DFT results

Q: What does DFT-r2SCAN give for Ni$_{4}$CdP$_{3}$ [Imm2, no. 44]?
A: The incompressibility is 160 GPa.

Task: estimate the r²SCAN+rVV10 result for UO$_{2}$Cl [C2/m, no. 12].
Answer: incompressibility 53 GPa

Q: What does DFT-PBE give for Pr2Co9B6 [R-3m]?
A: The incompressibility is 195 GPa.

Q: What does DFT-r2SCAN give for KCd4Bi3 [R-3m] (no spin)?
A: The incompressibility is 26 GPa.

Q: What does DFT-r2SCAN give for Zr3Pt2CuAl3 [P-62m]?
A: The incompressibility is 155 GPa.

In the lab, SrO (Fm-3m) shows a bulk modulus of 88 GPa (ultrasonics).
Q: What does DFT-PBE give for rock-salt SrO [Fm-3m, no. 225]?
A: The incompressibility is 85 GPa.

Task: estimate the DFT-PBE result for B$_{3}$P$_{3}$N$_{8}$ [P-6, no. 174].
Answer: incompressibility 268 GPa

Task: estimate the DFT-PBE result for BeAlB [P-62m, no. 189].
Answer: incompressibility 148 GPa